With HSE06 on r2SCAN geometries, we obtain for a Ga atom (bonded to 4 O; to 5 O without the defect; 2.43 Å from the defect) at an O vacancy (charge +2; the missing O was bonded to 2 Ga and 2 Zn; nearest metals Ga at 2.1 Å, Zn at 2.2 Å, Zn at 2.3 Å, Ga at 2.4 Å and In at 3.4 Å) in amorphous InGaZnO$_{4}$ generated with a cooling rate of 3 K/ps (remark: such values missed their lab check; a learned potential made the glass; the sign means little, as η is near 1) a ⁷¹Ga quadrupole coupling constant (C_Q) of -13.7 MHz.
Calculations on a Ga atom (bonded to 4 O; to 5 O without the defect; 2.33 Å from the defect) at an O vacancy holding one H (charge +1; as H on metal; the missing O was bonded to 1 In and 2 Ga; nearest metals Ga at 1.9 Å, In at 2.2 Å, Ga at 2.3 Å, Ga at 3.1 Å and Ga at 3.7 Å) in a-In-Ga-O (cation ratio In:Ga = 1:2) with LAK on r2SCAN geometries (remark: such values missed their lab check; a learned potential made the glass) yield a ⁷¹Ga quadrupole coupling constant (C_Q) of 28.9 MHz.
With HSE06 on r2SCAN geometries, we obtain for a Ga atom (bonded to 4 O; 3.16 Å from the defect) at an O vacancy holding two H (charge +2; as one H on metal and a hydroxyl; the missing O was bonded to 1 In, 1 Ga and 2 Zn; nearest metals Zn at 1.9 Å, Zn at 2.0 Å, Ga at 2.2 Å, In at 2.4 Å and Ga at 3.5 Å) in a-In–Ga–Zn–O with cation ratio In:Ga:Zn = 1:4:1 (remark: such values missed their lab check; a learned potential made the glass; the structure isn't a minimum in HSE06) a ⁷¹Ga quadrupole coupling constant (C_Q) of 12.8 MHz.
With LAK on r2SCAN geometries, we obtain for a Ga atom (bonded to 5 O; 3.92 Å from the defect) at an O vacancy (charge 0; the missing O was bonded to 1 In and 2 Ga; nearest metals In at 1.4 Å, Ga at 1.5 Å, Ga at 2.5 Å, In at 3.4 Å and Ga at 3.6 Å) in a-In-Ga-O (cation ratio In:Ga = 1:5) (remark: such values missed their lab check; a learned potential made the glass) a ⁷¹Ga quadrupole coupling constant (C_Q) of 13.7 MHz.